- (101) surface of α-cristobalite SiO2 with 4.9 Q³ silanols per nm², reaction O-H* + Nb(NtBu)(NEt2)3 → O-Nb(NtBu)(NEt2)2* + HNEt2 (first ligand exchange), 1.63 nm² cell: HSE06-D3(BJ)//r2SCAN+rVV10 (remark: not checked against measurements) adsorption energy E_ads of the reactant (negative = exothermic) -1.38 eV, reaction energy with reactants and products at infinite separation -1.70 eV, reaction energy from separated reactants to separated products at the most favorable site found -1.85 eV, ΔE_rxn from separated reactants to products still adsorbed on the surface -1.98 eV, desorption energy of the gas-phase product 0.29 eV